formula  space group  case  method  remark  result
AgCuIn4  I422  (100) surface plane, 6.9 Å film  vdW-DF-cx  -  density of states within about 0.2 eV of the Fermi level 0.436 states/eV per atom
ordered W0.25Mo0.75Se0.25Te1.75  Pm  two-dimensional crystal, 2 layers  vdW-DF-cx  -  density of states within about 0.2 eV of the Fermi level 0.305 states/eV per atom
In2CO  P3m1  -  PBE  -  density of states within about 0.2 eV of the Fermi level 0.201 states/eV per atom; shear modulus (Hill average) 32.50 GPa; Young's modulus (Hill average) 87.61 GPa; elastic constant C11 149.8 GPa; elastic constant C12 96.85 GPa; elastic constant C13 66.63 GPa
Ge6SiC  P3m1  -  PBE  doubtful  density of states within about 0.2 eV of the Fermi level 0.066 states/eV per atom
Li2Mg  Cmcm  -  PBE+D3(BJ)  -  density of states within about 0.2 eV of the Fermi level 0.458 states/eV per atom
ScRu  -  thin (110)-oriented layer, about 9 Å thick, with Ti for the outermost Sc  r2SCAN  -  density of states within about 0.2 eV of the Fermi level 0.769 states/eV per atom
ZrTaC2  R-3m  (11-20) surface plane, 8.0 Å film  PBE  -  density of states within about 0.2 eV of the Fermi level 0.281 states/eV per atom
RuNiGe2  P2_1  (100) surface plane, 14.1 Å film  PBE  -  density of states within about 0.2 eV of the Fermi level 0.481 states/eV per atom
Ba2TiNbS6  P-3m1  (10-10) surface plane, 5.8 Å film  WC  -  density of states within about 0.2 eV of the Fermi level 0.104 states/eV per atom
FeRh  -  thin (110)-oriented layer, about 11 Å thick, with In for the outermost Fe  PBE  doubtful  density of states within about 0.2 eV of the Fermi level 0.708 states/eV per atom
WMo2C3  Cm  (010) surface plane, 5.8 Å film  PBEsol  -  density of states within about 0.2 eV of the Fermi level 0.525 states/eV per atom
WMo2  P-3m1  -  r2SCAN  -  density of states within about 0.2 eV of the Fermi level 0.497 states/eV per atom; mean Fermi velocity 8.125 10⁵ m/s
Ru2NiAl3  Cmmm  (100) surface plane, 8.2 Å film  PBEsol  -  density of states within about 0.2 eV of the Fermi level 0.652 states/eV per atom
In5N2As3  R3m  -  PBEsol  -  density of states within about 0.2 eV of the Fermi level 0.151 states/eV per atom
dhcp Co  P63/mmc  (0001) surface, 10.1 Å film  PBE  -  density of states within about 0.2 eV of the Fermi level 0.974 states/eV per atom; spin polarisation near the Fermi level -68.35 %; largest spin moment on one atom 1.706 μB
LiNbO3-type LiOsO3  -  (11-20) surface plane, 7.6 Å film  PBE  -  density of states within about 0.2 eV of the Fermi level 0.427 states/eV per atom